DFT results

Task: estimate the DFT-PBEsol result for gadolinium-doped wurtzite AlN (33.3% of cation sites) ((0001) layer under equibiaxial strain of +2%, one Al₃₂Gd₁₆N₄₈ special quasi-random cell, domain-wall-free polarity inversion through the h-BN-like layered structure).
Answer: half of the polarisation reversal 2P_s along the c-axis 95.9 μC/cm²

Q: What does DFT-PBEsol give for yttrium-doped wurtzite GaN (33.3% of cation sites) ((0001) layer under equibiaxial strain of -1%, one Ga₃₂Y₁₆N₄₈ special quasi-random cell, domain-wall-free polarity inversion through the h-BN-like layered structure)?
A: The half of the polarisation reversal 2P_s along the c-axis is 111.6 μC/cm².

Task: estimate the r²SCAN+rVV10 result for wurtzite Al₀.₇₅Sc₀.₂₅N in which Mg replaces 6.25% of the cations and 2.08% of the N sites are left vacant for charge compensation (zero external stress, single Al₃₃Sc₁₂Mg₃N₄₇ SQS cell, concerted ferroelectric switching via layered hexagonal geometry).
Answer: half of the polarisation reversal 2P_s along the c-axis 107.7 μC/cm², mean anion–cation relative displacement 1.034 angstrom and path-averaged effective charge of an anion -3.03 e

Q: What does DFT (LDA) give for boron-doped wurtzite AlN (16.7% of cation sites) ((0001) layer under equibiaxial strain of +1%, one Al₄₀B₈N₄₈ special quasi-random cell, domain-wall-free polarity inversion through the h-BN-like layered structure)?
A: The half of the polarisation reversal 2P_s along the c-axis is 139.6 μC/cm².